Computed values

At the r2SCAN meta-GGA level, hexagonal LaNbSi3 [P63/mmc, hexagonal] shows a volume of 19.6 Å³/atom.
According to DFT (PBEsol), a neutral Y-on-In antisite defect (site 2 of 3) in monoclinic YSc4In3N8 [Pm, monoclinic] (32-atom supercell, referenced to the pure elements) has a formation energy of -4.05 eV.
At the HSE06 hybrid DFT level, the (100) orthorhombic Si2GeSn surface [Ama2, orthorhombic] (slab thickness 6.0 Å, H-passivated) shows a theoretical band gap of 1.94 eV.
According to DFT (PBEsol), hexagonal Nb4InGaC2 [P-6m2, hexagonal] has a density of states within about 0.4 eV of the Fermi level of 0.412 states/eV per atom.
At the r2SCAN meta-GGA level, an Al atom occupying a Ga lattice site in tetragonal RhPtGa4 [P4/mmm, tetragonal] (substitution level 1/16) shows a substitution energy of -0.47 eV.
At the r2SCAN meta-GGA level, hexagonal Zr2VFe3 [P63/mmc, hexagonal] (remark: doubtful) shows a magnetic moment of 0.63 μB/atom.
According to HSE06 hybrid DFT, a neutral As-site vacancy (next to 4 Ga) in monoclinic InGa2AsSb2 [Pm, monoclinic] (24-atom supercell, referenced to the pure elements) (remark: doubtful: it includes the strain energy of another functional's geometry) has a formation energy of 3.04 eV.
At the DFT (PBEsol) level, a Co atom occupying a Cu lattice site in tetragonal ZrCuSiP [P4/nmm, tetragonal] (substitution level 1/8) (remark: doubtful) shows a density of states within about 0.4 eV of the Fermi level of 0.274 states/eV per atom.
At the rev-vdW-DF2 level, a Sn atom occupying an In lattice site in tetragonal Pd5InSe [P4/mmm, tetragonal] (substitution level 1/4) shows a density of states within about 0.4 eV of the Fermi level of 0.473 states/eV per atom.
At the HSE06 hybrid DFT level, a neutral Si vacancy (site 1 of 2) in W2TiSi2C5 [P3m1] (40-atom cell) shows a density of states within about 0.4 eV of the Fermi level of 0.288 states/eV per atom.
According to mTASK, a Hf atom occupying a Cu lattice site (site 1 of 2) in orthorhombic copper thiophosphate (Cu3PS4) [Pmn21, orthorhombic] (substitution level 1/12) has a theoretical gap between filled and empty levels of 0.378 eV.
According to HSE06 hybrid DFT, a (110) film of Zr2TaFe (about 9 Å thick) has a theoretical band gap of 0.00 eV.
According to r2SCAN meta-GGA, the (100) tetragonal BaAuAl2Ge surface [I4mm, tetragonal] (thickness t = 8.9 Å) has a work function of 3.49 eV.
According to HISS, the (110) cubic Fr2TlAlF6 surface [Fm-3m, cubic] (thickness t = 6.4 Å) has a theoretical smallest direct gap of 6.501 eV.
At the r2SCAN meta-GGA level, the (10-10) hexagonal V2W surface [P63/mmc, hexagonal] (thickness t = 4.2 Å) shows a density of states within about 0.2 eV of the Fermi level of 1.611 states/eV per atom.
At the r2SCAN meta-GGA level, a neutral Ar interstitial in CsNa2Bi [R-3m] (32-atom cell) shows a largest shift of a host atom of 0.872 Å.
According to DFT (PBEsol), CaNi4Ge6 [I-42m] has a density of states within about 0.4 eV of the Fermi level of 0.461 states/eV per atom.
According to DFT (PBEsol), a neutral O-site vacancy (next to 1 Cr, 1 Mn and 1 Te) in orthorhombic MnCr2TeO8 [Cmmm, orthorhombic] (supercell size: 24 atoms) (remark: not the ground state) has a mean outward shift of the defect site's first shell of neighbours of 0.022 Å and a largest shift of a host atom of 0.260 Å.
According to HSE12, the (001) orthorhombic NbNi4 surface [Imma, orthorhombic] (thickness t = 6.1 Å) has a work function of 4.31 eV.
According to DFT (PBEsol), the (101) tetragonal Ca4PtAu surface [P4/mmm, tetragonal] (thickness t = 4.0 Å) has a work function of 2.63 eV.
At the r2SCAN meta-GGA level, triclinic Ca6Ag5PdAl9 [P-1, triclinic] (intermediate pair) shows a density of states within about 0.4 eV of the Fermi level of 0.422 states/eV per atom.
According to DFT (PBEsol), the (11-20) rhombohedral Hf2NbMoC4 surface [R3m, rhombohedral] (thickness t = 4.8 Å) has a density of states within about 0.2 eV of the Fermi level of 0.514 states/eV per atom.
According to DFT-LDA, Na substituting for Ca in CaAl2O4 [P21/m] (1 in 4) has a theoretical widest gap near the Fermi level of 5.111 eV and a theoretical gap between filled and empty levels of 0.000 eV.
According to r2SCAN meta-GGA, tetragonal K2AuBr4 [P4/mmm, tetragonal] has a lattice constant a of 7.501 Å and a lattice constant c of 4.270 Å.
At the BLYP level, a neutral N-site vacancy in orthorhombic MgLaNO [Pmc21, orthorhombic] (supercell size: 32 atoms) shows a net spin moment of the cell of 0.999 μB and a largest spin moment on one atom of 0.067 μB.
According to LAK, monoclinic Ca2AuAsO6 [C2/m, monoclinic] (remark: doubtful: it includes the strain energy of another functional's geometry) has a formation energy of -1.99 eV/atom.
According to SevenNet-0+D3(BJ) (machine-learned potential), a two-dimensional (2D) nanosheet of rhombohedral SbSeCl [R-3m, rhombohedral] (3 ML) has a cleavage energy of 0.29 J/m2.
According to r2SCAN meta-GGA, P substituting for Te (site 1 of 2) in Y6ZnTe3S2 [C2/m] (1 in 9) has a lattice constant a of 7.157 Å, a lattice constant b of 12.40 Å, a lattice constant c of 7.314 Å, a mean distance from the doped site to its 6 nearest neighbours of 2.885 Å and a change in volume per atom of -1.367 %.
According to r2SCAN meta-GGA, a Ti atom occupying an Ag lattice site in tetragonal silver aluminum telluride (AgAlTe2) [I-42d, tetragonal] (substitution level 1/8) (remark: doubtful: the run may have ended in a false, metastable or unconverged electronic or spin state) has a net spin moment of the cell of 2.926 μB.
At the r2SCAN meta-GGA level, Nb2Al3 [C2/m] shows a lattice constant a of 9.431 Å, a lattice constant b of 3.662 Å, a lattice constant c of 6.483 Å, a density of 5.360 g/cm³, a mean distance to the nearest neighbour of 2.722 Å and a β of the conventional cell of 132.4 °.
According to r2SCAN+SOC, the (010) orthorhombic TiRu6Si5 surface [Cmmm, orthorhombic] (thickness t = 18.7 Å) has a theoretical band gap of 0.00 eV.
According to PET-OMat-S (machine-learned potential), Pb substituting for In in NaInSe2 [R-3m] (1 in 7) has a substitution energy of 0.73 eV.